## wurtzite AlN with B on 25% of the cation sites, with the dopants confined to every second basal plane, stress-free, Al36B12N48 cell
r2SCAN+rVV10 results
static permittivity perpendicular to c (at fixed strain): 9.51
static permittivity along c (at fixed strain): 9.60

## wurtzite GaN with 16.7% Sc on the cation sublattice, (0001) film at -2% biaxial strain, one quasi-random Ga40Sc8N48 cell
r2SCAN results
remark: not checked against measurements
static permittivity perpendicular to c (at fixed strain): 9.78
static permittivity along c (at fixed strain): 11.22